Calculated properties

formula, space group, system, functional, remark, transition level above valence band (+1/0) [eV], transition level below conduction band (+1/0) [eV], transition level above valence band (0/-1) [eV], transition level below conduction band (0/-1) [eV]
GeAsSe, No. 52, Sb-for-Se substitution (SbSe), DD-RSH-CAM, this method missed its lab check, 0.79, 1.69, 1.48, 1.00